DFT results

crystal  system  functional  remark  potential energy (relative to the slab at rest and the projectile far away) [eV]
GaN(0001) carrying 3 Cl per 4 outermost Ga  one impact of a neutral 25 eV Kr atom, along the normal, straight-in line passing 1.42 Å from Cl (z = +1.8 Å) and 0.16 Å from Ga (z = −0.1 Å), z from the top, slab at 0 K, when the projectile feels its largest force  PBEsol on r2SCAN geometries  not checked against measurements; one trajectory, not a mean  8.87
H-terminated Si(111) with 7.8 H per nm² replaced by Cl  one impact of a neutral 50 eV Ar atom, impinging normally, impact parameters 1.72 Å (Cl, 2.1 Å above the top) and 1.72 Å (Si, at the top), slab 0 K, at the peak-force instant for the projectile  DFT (r2SCAN)  not checked against measurements; one trajectory, not a mean  26.70
fluorinated monoclinic HfO2(-111), with 18.3 F per nm², after adding 6.1 HF per nm²  one impact of a neutral 50 eV Ar atom, normal incidence (θ = 0°), target point 0.1 Å from the highest Hf atom, passing 1.11 Å from F 1.6 Å above the top and 1.72 Å from F 1.2 Å above the top, slab held at 0 K, at F_max on the projectile  r2SCAN+rVV10 on r2SCAN geometries  not checked against measurements; one trajectory, not a mean  25.39
rearranged amorphous Si3N4 with F and NH  one impact of a neutral 50 eV Ar atom, incidence along the surface normal, lateral distance 0.33 Å to the H atom 1.0 Å below the top and 0.78 Å to the N atom 1.8 Å below the top, slab temperature 0 K, at peak projectile force  RPBE on r2SCAN geometries  not checked against measurements; one trajectory, not a mean; a learned potential made the glass  11.78
bare (100) face of Si0.5Ge0.5 reconstructed into a p(2×2) pattern of tilted dimers  one impact of a neutral 35 eV Ar atom, normal incidence, impact parameter 0.80 Å to a topmost Ge and 1.81 Å to a second Ge 1.5 Å below the top, T = 0 K, at maximum force on the projectile  RPBE on r2SCAN geometries  not checked against measurements; one trajectory, not a mean  16.05
F-bearing amorphous Al2O3, rearranged  one impact of a neutral 15 eV Ar atom, θi = 0°, aim point 0.1 Å off the centre of the largest gap between the top atoms, impact parameters 0.39 Å to Al (1.4 Å below the top) and 1.55 Å to O (0.9 Å below the top), T = 0 K, at the instant of maximum force on the projectile  RPBE on r2SCAN geometries  not checked against measurements; one trajectory, not a mean; a learned potential made the glass  9.94
bare Ru(0001)  one impact of a neutral 35 eV Ar atom, incident along the normal, aimed at a point 0.1 Å from the highest Ru atom, on a line that passes 0.10 Å from Ru at the top and 1.48 Å from Ru 2.0 Å below the top, slab at 0 K, at the moment of the greatest force on the projectile  DFT (r2SCAN)  not checked against measurements; one trajectory, not a mean  25.88